Calculated properties

| crystal | space group | method | result |
|---|---|---|---|
| tetragonal Sc4PSe3 | No. 139 | r²SCAN | states at the Fermi level per eV per atom of its element (Sc 3d) 0.71; states at the Fermi level per eV per atom of its element (P 3p) 0.050; states at the Fermi level per eV per atom of its element (Se 4p) 0.048 |
| GdY2Pd3In3 | Amm2 | r²SCAN | states at the Fermi level per eV per atom of its element (Gd 5d) 0.81; states at the Fermi level per eV per atom of its element (Gd 4f) 0.060; states at the Fermi level per eV per atom of its element (Y 4d) 0.95; states at the Fermi level per eV per atom of its element (Pd 4d) 0.17; states at the Fermi level per eV per atom of its element (In 5s) 0.029; states at the Fermi level per eV per atom of its element (In 5p) 0.69 |
| orthorhombic Nb3WIr4 | No. 47 | r²SCAN | states at the Fermi level per eV per atom of its element (Nb 4d) 0.86; states at the Fermi level per eV per atom of its element (W 5d) 0.65; states at the Fermi level per eV per atom of its element (Ir 5d) 0.40 |
| tetragonal Ti2RuIn | No. 123 | r²SCAN | states at the Fermi level per eV per atom of its element (Ti 3d) 1.33; states at the Fermi level per eV per atom of its element (Ru 4d) 0.33; states at the Fermi level per eV per atom of its element (In 5s) 0.008; states at the Fermi level per eV per atom of its element (In 5p) 0.16 |